Computed values

| formula | symmetry | case | theory | remark | result |
|---|---|---|---|---|---|
| θ-Al2O3 | C2/m | vacancy of Al, charge +2, spin 3/2, on the Al site with 4 O at a mean 1.77 Å, about C1 symmetry, nucleus: Al with 6 O at 1.78 to 2.10 Å, part of the defect, 3.49 Å from the atom with the most spin | HSE06 | a lower, rearranged state exists; the state is in doubt; the ground state is unsure | ²⁷Al quadrupolar coupling constant -10.2 MHz; asymmetry of the EFG tensor 0.89; local spin population from Voronoi analysis -0.011 electrons; l = 0 projected spin population in the atom's PAW sphere -0.004 electrons; local p-channel spin population (PAW-sphere projection) -0.006 electrons; d-orbital spin population in the atom's PAW sphere -0.002 electrons |
| wurtzite AlN | P63mc | Si on N's site, charge 0, spin 1/2, about C1 symmetry, nucleus: Al with 3 N at 1.88 to 1.89 Å and 1 Si at 2.25 Å, 2.25 Å from the atom with the most spin | DD-PBE0 on HSE06 geometries | - | ²⁷Al quadrupolar coupling constant 2.05 MHz; local spin population from Voronoi analysis 0.002 electrons |
| quartz (silica) | P3₂21 | Al substituting for Si paired with As substituting for Si, charge +1, spin 1/2, about C1 symmetry, nucleus: Al with 4 O at 1.68 to 1.81 Å, part of the defect, 1.81 Å from the atom with the most spin | DD-PBE0 on HSE06 geometries | HSE06, which gave the structure, may spread the hole too far; the sign means little, as η is near 1 | ²⁷Al quadrupolar coupling constant -12.6 MHz |